First-principles data

At the DD-r²SCAN level, interstitial N in HfZrO4 (space group Pc) (net spin 0 μB at charge +3 and 1 μB at charge +2, in a metastable form at charge +3) shows a configuration-coordinate difference ΔQ between the q = +3 and q = +2 equilibrium geometries of 2.81 amu^½ Å and a maximum displacement of any atom between the q = +3 and q = +2 geometries of 0.33 Å.
At the DD-r²SCAN level, an Au dopant on an In site (Au_In) in bixbyite indium sesquioxide (space group Ia-3) (In site, CN = 6 (O), d_avg = 2.18 Å, M = 1 μB (q = +1), 0 μB (q = 0), metastable at q = 0) (remark: one charge is never the lowest (negative U)) shows a configuration-coordinate difference ΔQ between the q = +1 and q = 0 equilibrium geometries of 2.93 amu^½ Å and a maximum displacement of any atom between the q = +1 and q = 0 geometries of 0.36 Å.
According to HSE06, a Te dopant on an O site (Te_O) in corundum (aluminium oxide) (total magnetization (μB): 1 for q = +1, 0 for q = 0) has a configuration-coordinate difference ΔQ between the q = +1 and q = 0 equilibrium geometries of 2.64 amu^½ Å and a maximum displacement of any atom between the q = +1 and q = 0 geometries of 0.20 Å.
According to r2SCAN, a complex of a Zr dopant on a Si site and an Al dopant on a Si site (Zr_Si–Al_Si) in α-quartz silicon(IV) oxide (M_tot = 2 μ_B at q = +1, M_tot = 1 μ_B at q = 0, metastable state at q = 0) (remark: it has rearranged away from the named sites; the same atoms are lower as another defect; one charge would lose its carrier to a band) has a configuration-coordinate difference ΔQ between the q = +1 and q = 0 equilibrium geometries of 14.59 amu^½ Å and a maximum displacement of any atom between the q = +1 and q = 0 geometries of 1.35 Å.
At the r2SCAN level, a complex of a missing N atom and a Ti dopant on a Si site (V_N–Ti_Si) in β-trisilicon tetranitride (3-coordinate N site, mean N–Si bond length 1.74 Å, spin-only moments 1 μB (charge -2) and 2 μB (charge -3)) (remark: the spin is unsure) shows a configuration-coordinate difference ΔQ between the q = -2 and q = -3 equilibrium geometries of 1.31 amu^½ Å and a maximum displacement of any atom between the q = -2 and q = -3 geometries of 0.12 Å.
At the HISS level, a Sr dopant on an Al site (Sr_Al) in wurtzite aluminium nitride (space group P6_3mc) (total magnetization (μB): 2 for q = +1, 1 for q = 0) shows a configuration-coordinate difference ΔQ between the q = +1 and q = 0 equilibrium geometries of 1.93 amu^½ Å and a maximum displacement of any atom between the q = +1 and q = 0 geometries of 0.15 Å.
At the HSE06 level, a Cu dopant on a Si site (Cu_Si) in zinc-blende carborundum (total magnetization (μB): 2 for q = +1, 3 for q = 0) (remark: the spin is unsure) shows a configuration-coordinate difference ΔQ between the q = +1 and q = 0 equilibrium geometries of 0.60 amu^½ Å and a maximum displacement of any atom between the q = +1 and q = 0 geometries of 0.04 Å.
At the HISS level, a complex of substitutional Zn and substitutional As (Zn_Si–As_Si) in diamond cubic elemental silicon (space group Fd-3m) (total magnetization (μB): 1 for q = 0, 0 for q = -1) shows a configuration-coordinate difference ΔQ between the q = 0 and q = -1 equilibrium geometries of 1.49 amu^½ Å and a maximum displacement of any atom between the q = 0 and q = -1 geometries of 0.10 Å.
According to HSE06, W on Hf's site in HfO2 (space group Pca21) (net spin 2 μB at charge 0 and 3 μB at charge -1) has a configuration-coordinate difference ΔQ between the q = 0 and q = -1 equilibrium geometries of 4.41 amu^½ Å and a maximum displacement of any atom between the q = 0 and q = -1 geometries of 0.31 Å.
At the HSE06 level, P on Si's site next to a vacancy of Ge in zinc-blende SiGe (space group F-43m) (an ordered alloy, net spin 1 μB at charge 0 and 0 μB at charge -1) (remark: the same atoms are lower as another defect) shows a configuration-coordinate difference ΔQ between the q = 0 and q = -1 equilibrium geometries of 5.65 amu^½ Å and a maximum displacement of any atom between the q = 0 and q = -1 geometries of 0.55 Å.
According to r2SCAN, a complex of an interstitial F atom and a Sc dopant on a Ga site (F_i–Sc_Ga) in wurtzite gallium mononitride (space group P6_3mc) (total magnetization (μB): 1 for q = 0, 0 for q = -1) (remark: one charge is never the lowest (negative U)) has a configuration-coordinate difference ΔQ between the q = 0 and q = -1 equilibrium geometries of 5.12 amu^½ Å and a maximum displacement of any atom between the q = 0 and q = -1 geometries of 0.57 Å.